| Crystal | Space group | System | Method | Change in volume [%] |
|---|---|---|---|---|
| Xe | P6₃/mmc, no. 194 | P = 4 GPa | HSE06+D3 | -40.43 |
| Fe₃NiSi₄ | R3, no. 146 | P = 7.5 GPa | PBEsol | -2.994 |
| Mo₃Si₄C₇ | R3m, no. 160 | P = 2.5 GPa | r2SCAN | -1.079 |
| GeCl₃ | R3̄, no. 148 | P = 1 GPa | HSE06+D3 | -12.14 |
| Na2ZnSnSe4 | I-42m | at 2 GPa | HSE06 | -6.256 |
| ZrTiSe2Te2 | P3m1 | at 1.5 GPa | r2SCAN+D3(BJ) | -4.410 |
| C8H16N2O8S2 | P-1 | at 2 GPa | r2SCAN+D3(BJ) | -6.765 |
| ordered Si₀.₁₂₅Ge₀.₈₇₅ | P4̄m2, no. 115 | P = 4.5 GPa | r2SCAN | -5.170 |
| CaGaSn | P6₃/mmc, no. 194 | P = 3 GPa | r2SCAN | -5.749 |
| Al₇Sb₅As₂ | R3m, no. 160 | P = 1.5 GPa | HSE06 | -2.335 |
| Co₄Al₃Si | P4/mmm, no. 123 | P = 5 GPa | PBEsol | -2.333 |
| NiAs-type TiTe | - | P = 4.5 GPa | r2SCAN | -4.607 |
| Hf₂Nb₂WC₅ | R3m, no. 160 | P = 3 GPa | r2SCAN | -0.983 |
| NbPt₂SSe₅ | P3m1, no. 156 | P = 1 GPa | r2SCAN+D3(BJ) | -2.808 |
| NaTiS₂ | P3̄m1, no. 164 | P = 5 GPa | r2SCAN | -6.276 |
| HfMo₆P₄ | P6̄m2, no. 187 | P = 6 GPa | r2SCAN | -2.351 |
| PdNi₅Te₆Se₂ | R3m, no. 160 | P = 2 GPa | r2SCAN | -2.176 |
| Ga₂AlB₂N₅ | R3m, no. 160 | P = 3 GPa | r2SCAN | -1.234 |
| C₆H₁₀O₃ | P3₂, no. 145 | P = 6 GPa | r2SCAN+D3(BJ) | -20.20 |
| Ba3SrTa2O9 | P63/m | at 6 GPa | HSE06 | -5.739 |
| Sr₂TaNbN₂O₄ | P4cc, no. 103 | P = 5 GPa | HSE06 | -3.437 |
| borazine (BNH₂) | - | P = 1.5 GPa | r2SCAN+D3(BJ) | -10.20 |
| Fe₅B₂Si | I4/mcm, no. 140 | P = 6 GPa | PBEsol | -2.632 |
| Ir3Co4Rh | P4mm | at 1.5 GPa | r2SCAN | -0.543 |